Calculated properties

single H atom adsorbed on the bcc Mo(110) surface in each periodic cell, simulation cell covering 112 Å² of surface
functional: PBEsol + Boltzmann transport
remark: the same calculation in r2SCAN missed its lab check
drift-momentum loss fraction 1 − p on electron scattering (specular = 0): 0.185
current-direction-averaged slope of film resistivity versus inverse thickness per surface, thick-film limit: 1.90 μΩ cm nm
surface-scattering contribution to the resistivity–thickness product per surface, thick-film limit, current along [001]: 2.05 μΩ cm nm
surface-scattering contribution to the resistivity–thickness product per surface, thick-film limit, current along [11̄0]: 1.75 μΩ cm nm
σ_diff per defect: 8.6 Å²
Δ(ρd) at 1 defect/nm², relative to the clean surface: 0.89 μΩ cm nm

MoSi₂ [I4/mmm], diffusion of interstitial Au
functional: r²SCAN
local magnetic moment on Au in the transition state: 0.0 Bohr magnetons
V_rel (saddle point): 28.3 Å³
shortest Au-Si interatomic distance at the saddle point: 2.21 Å
shortest Au-Mo interatomic distance at the saddle point: 2.60 Å

amorphous In-Ga-Zn-O (In:Ga:Zn = 1:3:6), O atom (bonded to 2 Ga and 2 Zn at 1.88 to 2.05 Å), undefected host, quenched structure no. 4
functional: LAK on r2SCAN geometries
remark: such values missed their lab check; a learned potential made the glass
C_Q (e²qQ/h) of ¹⁷O: 2.44 MHz

freestanding HfO₂ membrane with (011) faces and 6 cation layers, derived from the monoclinic P21/c polymorph, adsorbate-free
functional: r2SCAN+rVV10
remark: not checked against measurements
mean QTAIM charge of the cations in cation plane 1 from the surface (top and bottom averaged): 2.58 e
mean QTAIM charge of the cations in cation plane 2 from the surface (top and bottom averaged): 2.64 e
mean QTAIM charge of the cations in cation plane 3 from the surface (top and bottom averaged): 2.65 e

Ni(CO)₂* → Ni(CO)* + CO* on Ni-terminated δ-Ni₂Si(100) (b < a < c)
functional: rev-vdW-DF2
remark: this method missed its lab check
activation energy from the adsorbed reactant: 0.15 eV

gas-phase reaction SiCl(CH3)3 + Si(OCH3)(OSiH3)3 → Si(CH3)3(OSi(OSiH3)3) + CH3Cl, second reactant: a molecular model of a methoxy group; surface modeled: silica
functional: PBE0-D3(BJ) on a saddle from the learned potential OrbMol-v2
remark: not checked against measurements; DFT didn't confirm this saddle
relative electronic energy of the singlet TS for step 1 of 2 (separated reactants taken as zero): 117.2 kJ mol⁻¹

dissociative electron ionisation of an isolated WClBr₄ molecule into WBr₄⁺, atomic chlorine and 2 outgoing electrons
functional: ωB97M-V//ωB97X-D3(BJ)
remark: not checked against measurements
0 K thermochemical limit for the reaction: 10.55 eV

Ta [Im-3m], free-standing 1.15 nm thick (111) film, 12 atomic layers
functional: r²SCAN
remark: magnetic here, unlike the bulk, perhaps spuriously
relaxed interlayer spacing d_1,2 (layers numbered from the top): 0.712 Å
relaxed interlayer spacing d_2,3 (layers numbered from the top): 0.787 Å
relaxed interlayer spacing d_3,4 (layers numbered from the top): 1.121 Å

gas-phase dissociative ionization e⁻ + NHiPr → MeCH=NH + CH3⁺ + 2 e⁻, parent molecule: isopropylaminyl radical
functional: r2SCAN-D4//ωB97X-D3(BJ)
remark: not checked against measurements
0 K thermochemical limit for the reaction: 10.86 eV

WSi₂ (C11b), (105)[010] symmetric tilt grain boundary
functional: RPBE
remark: not checked against measurements
work of separation per unit area: 3.00 J/m²

aq. HO₂⁻ oxidation of GeF₃-SiH₃ (Ge-Si bond, cluster model for SiGe), explicit solvation by 3 extra waters, 1 molar etchant, oxidation in more than one elementary step
functional: ωB97M-V/SMD//B3LYP-D4
remark: this method missed its lab check
G(reactant complex) − G(separated reactants) at 25 °C: 24.1 kJ mol⁻¹
G(intermediate) − G(separated reactants) at 25 °C (bond cleaved, no new bond in its place): -142.6 kJ mol⁻¹
Gibbs energy of the second transition state relative to the separated reactants (Ge-O forms and O-O breaks, 25 °C): -64.4 kJ/mol
relative Gibbs energy of the post-reaction complex (25 °C, separated reactants as zero): -518.8 kJ mol⁻¹

the aqueous conversion of [In(C2H7NO)2(H2O)2]³⁺ (distorted octahedral, singlet, ligand bound by 2 alcohol OH and 2 amine N, protonated at coordinated alcohol O ×2) to [In(C2H7NO)(C2H8NO)(OH)(H2O)3]³⁺ (octahedral, singlet, ligand bound by 1 alcohol OH and 1 amine N, protonated at alcohol O, amine N and coordinated alcohol O), balanced by liquid water; ligand, in any protonation state: ethanolamine
functional: r2SCAN-D4/SMD//B3LYP-D4 with no outer waters
remark: not checked against measurements
Gibbs energy change under standard-state conditions at 25 °C: 12.4 kJ mol⁻¹

β-SrSi₂, r2SCAN-relaxed structure
functional: r²SCAN
a-axis ρ₀λ figure of merit in the constant-mean-free-path approximation: 21.1 ×10⁻¹⁶ Ω m²
product of bulk resistivity and electron mean free path for current along c, with constant mean free path: 36.1 ×10⁻¹⁶ Ω m²
constant-mean-free-path ρλ (harmonic mean over the three principal axes): 24.5 ×10⁻¹⁶ Ω m²

amorphous InGaZnO4 (cooled at 270 K/ps), In atom (bonded to 6 O at 2.07 to 2.42 Å), defect-free, quenched sample 7
functional: r²SCAN
remark: such values missed their lab check, which had only other elements; a learned potential made the glass
¹¹⁵In nuclear quadrupole coupling constant (C_Q): -260 MHz
quadrupolar asymmetry parameter η_Q: 0.53

electron-attachment-induced dissociation of gaseous PtH into H⁻ and a neutral platinum atom
functional: r2SCAN-D4//ωB97X-D3(BJ)
remark: not checked against measurements; a ground state's spin is unsure
0 K thermochemical limit for the reaction: 2.86 eV

bare Ru(0001), surface Ru atom (bonded to 9 Ru, and to Cl of the adsorbate; level with the adsorbate-free surface's top heavy atom; one of 6 alike) beside intact adsorbed ZrCl4, coverage 0.99 per nm²
functional: PBEsol ΔSCF on r2SCAN+rVV10 geometries
remark: its lab check passed, but had no case like this
Fermi-referenced Ru 3d5/2 XPS binding energy calibrated to a single measured peak: 279.72 eV
E_B(Ru 3d5/2) − E_B(substrate Ru 3d5/2): -0.27 eV

splitting of a free VO₂F molecule into neutral VOF and O fragments
functional: B2GP-PLYP-D3(BJ)//ωB97X-D3(BJ)
remark: not checked against measurements
BDE(0 K): 6.19 eV

atomic O adsorbed on β-Si3N4(0001) with 6.0 NH2 and 6.0 NH per nm², coverage 0.67 per nm²
functional: ωB97M-V//r2SCAN+rVV10
remark: not checked against measurements; at best metastable, as a reacted form is lower in r2SCAN+rVV10
energy of adsorption, negative when adsorption is favorable: -2.23 eV
E_ads (vs. ½ O₂): 0.45 eV

HCl on α-cristobalite SiO₂(101) with 4.9 single silanols per nm², undissociated, 0.61 molecules/nm²
functional: r2SCAN+rVV10
shortest H-bond distance r(H···O), adsorbate Cl-H donor: 1.59 Å
maximum change in Cl–H bond length upon adsorption: 0.067 Å

cubic Y₂O₃ [Ia3̄], O-site B (BO), at the chemical-potential limit giving the lowest formation energy, Δμ(B) = -0.95 eV, Δμ(O) = -6.46 eV (elemental references)
functional: r2SCAN with HSE06 band edges
remark: not checked against measurements
formation energy at the VBM for charge state +3: -8.02 eV
formation energy at the VBM for charge state +2: -4.53 eV
formation energy at the VBM for charge state +1: -0.33 eV
formation energy at the VBM for charge state 0: 3.73 eV
formation energy at the VBM for charge state -1: 8.15 eV
formation energy at the VBM for charge state -2: 13.37 eV

gaseous CF3COOH, name: trifluoroacetic acid
functional: ωB97M-V//ωB97X-D3(BJ)
remark: the ion is at best metastable
C 2p character of the excess-electron orbital in the relaxed anion: 40 %
O 2p character of the excess-electron orbital in the relaxed anion: 36 %
C 2s character of the excess-electron orbital in the relaxed anion: 7 %
F 2p character of the excess-electron orbital in the relaxed anion: 4 %
proportion of the added electron's orbital lying outside the occupied shells of the free atoms at the optimized anion geometry: 9 %
rms radius of the added electron's orbital at the anion equilibrium geometry: 1.6 Å

bare Ru(0001) versus methylated amorphous SiO₂ (a model of SiOCH), with 2.8 Si-CH₃ and 1.4 OH per nm², initial uptake of tricarbonyl(trimethylenemethane)ruthenium after the inhibitor 1-hexyne (100 Pa; a full layer wherever it stays), under 10 Pa of precursor
functional: transition-state theory on r2SCAN+rVV10 (no better than guessing on published processes)
remark: this method missed its lab check on sticking probabilities; first steps on ideal surfaces, not a film's selectivity; one patch of a glass that a learned potential made; the limits are for a further step that takes 1 s or no time; the slab may have a lower form; this approach missed its lab check on selectivity; uptake on Ru(0001) may be too low; uptake on SiOCH may be too low
lower bound on the orders of magnitude by which uptake is faster on Ru(0001) than on SiOCH at 250 °C: -69.1
lower bound on the orders of magnitude by which uptake is faster on Ru(0001) than on SiOCH at 350 °C: -58.1
upper bound for the uptake rate on Ru(0001) relative to that on SiOCH, as log10, at 250 °C: -67.7
upper bound for the uptake rate on Ru(0001) relative to that on SiOCH, as log10, at 350 °C: -54.8

gaseous (CH2SiH3)2⁺, doublet, cation of: 1,4-disilabutane
functional: ωB97X-D3(BJ)
ZPE correction: 2.852 eV

gaseous IMe⁺, doublet, cation of: 1,3-dimethylimidazol-2-ylidene
functional: ωB97X-D3(BJ)
sum of Hirshfeld atomic spin populations within each CH group: 0.02
Hirshfeld ρ_spin(C not bonded to H): 0.84